Calculated properties

Task: estimate the HSE06 result for C interstitial near the nitrided SiO2/4H-SiC interface on the polar faces (1.8 Å into the amorphous SiO2 from interface 1, the Si face, (0001), of 4H-SiC against nitrided SiO2, bonded to 1 C + 1 H at charge +2, bonded to 1 C + 2 Si at charge -2) (remark: one site in one model; one charge is only metastable; not converged with the cell's size; this method missed its lab check).
Answer: fixed-geometry -2 → -1 level above the valence-band edge of 4H-SiC 2.62 eV, reorganization energy in the final charge state, q = -2 → -1 0.72 eV and ΔQ between the relaxed geometries of charge states -1 and -2 1.6 amu^½ Å